With r2SCAN, we obtain for Hf1 In6 Sc4 Ti1 in I4/mmm (+1.5% equibiaxial strain in (001)) (remark: doubtful: two programs disagree under PBEsol) a density of states within about 0.4 eV of the Fermi level of 0.589 states/eV per atom.
With LDA, we obtain for Pt1 Si2 Ti2 in C2/m a density of states within about 0.4 eV of the Fermi level of 0.688 states/eV per atom.
Calculations on linzhiite (FeSi2) with PBEsol yield a density of states within about 0.4 eV of the Fermi level of 0.404 states/eV per atom.
Calculations on Al1 S2 Sn1 in I4/mcm with r2SCAN yield a density of states within about 0.4 eV of the Fermi level of 0.299 states/eV per atom.
Calculations on LaGe5 in Immm with HSE06 yield a density of states within about 0.4 eV of the Fermi level of 0.340 states/eV per atom.
With HISS, we obtain for Al3 As1 Te2 in C2/m a density of states within about 0.4 eV of the Fermi level of 0.225 states/eV per atom.
With optB88-vdW, we obtain for Pd1 Pt1 V4 in P2/m a density of states within about 0.4 eV of the Fermi level of 1.059 states/eV per atom.
Calculations on Mo1 Nb3 in C2/m with r2SCAN yield a density of states within about 0.4 eV of the Fermi level of 0.963 states/eV per atom and a highest zone-centre vibration of the computed cell of 236.3 cm⁻¹.
With N12, we obtain for Cr1 Ni10 V1 in C2/m a density of states within about 0.4 eV of the Fermi level of 1.308 states/eV per atom, a spin polarisation near the Fermi level of 9.94 %, a largest spin moment on one atom of 1.359 μB and an energy of mixing from CrNi5 and VNi5 in the Cmmm structure of -0.923 meV/atom.
With PBEsol, we obtain for SrCa3Ag8 in Cm a density of states within about 0.4 eV of the Fermi level of 0.386 states/eV per atom, a shear modulus (Hill average) of 18.61 GPa, a Young's modulus (Hill average) of 50.33 GPa, a highest zone-centre vibration of the computed cell of 185.5 cm⁻¹, an energy of mixing from CaAg2 and SrAg2 in the Imma structure of 5.074 meV/atom and a Poisson's ratio (Hill average) of 0.353.
Calculations on Sc3RuRh2 in P-3m1 with r2SCAN yield a density of states within about 0.4 eV of the Fermi level of 0.352 states/eV per atom.
With SCAN, we obtain for Al2 Pd9 Sn1 in P-3m1 a density of states within about 0.4 eV of the Fermi level of 0.659 states/eV per atom.
With r²SCAN+SOC, we obtain for Al2 C4 Ti3 V3 in P-3m1 (with the lattice vectors of Ti3Ta3Al2C4) a density of states within about 0.4 eV of the Fermi level of 0.456 states/eV per atom.
With BEEF-vdW, we obtain for Si2 Te3 in P-31m a density of states within about 0.4 eV of the Fermi level of 0.333 states/eV per atom and a highest zone-centre vibration of the computed cell of 471.0 cm⁻¹.
Calculations on Ca2 Zn1 in I4/mcm with PBEsol (remark: doubtful) yield a density of states within about 0.4 eV of the Fermi level of 0.917 states/eV per atom.
Calculations on Ag2 Cu2 Ni1 in Cm with WC yield a density of states within about 0.4 eV of the Fermi level of 0.564 states/eV per atom and an energy of mixing from NiCu4 and NiAg4 in the I4/m structure of 84.29 meV/atom.
Calculations on Re3 S6 Te2 Ti1 in P3m1 with BEEF-vdW yield a density of states within about 0.4 eV of the Fermi level of 0.704 states/eV per atom and a largest spin moment on one atom of 0.000 μB.
With r2SCAN, we obtain for Hg1 Se1 Te2 Zn2 in P2 a density of states within about 0.4 eV of the Fermi level of 0.037 states/eV per atom and a highest zone-centre vibration of the computed cell of 197.8 cm⁻¹.
Calculations on Si1 Ta1 Zr1 in I4/mmm with HSEsol yield a density of states within about 0.4 eV of the Fermi level of 0.391 states/eV per atom.
Calculations on C2 Ta1 Zr1 in P-6 with r2SCAN yield a density of states within about 0.4 eV of the Fermi level of 0.471 states/eV per atom.
Calculations on α-ZrSi in Pnma with TM yield a density of states within about 0.4 eV of the Fermi level of 0.319 states/eV per atom.
Calculations on Bi1 In1 O2 Y6 in Fm-3m with TPSS yield a density of states within about 0.4 eV of the Fermi level of 0.847 states/eV per atom and an energy of mixing from Y3InO and Y3BiO in the Pm-3m structure of 2.963 meV/atom.
Calculations on C6 Si5 Ta1 in P3m1 with vdW-DF3-opt1 yield a density of states within about 0.4 eV of the Fermi level of 0.180 states/eV per atom.
With SOGGA, we obtain for Ba2PdCuP2 in Amm2 (remark: doubtful) a density of states within about 0.4 eV of the Fermi level of 0.338 states/eV per atom.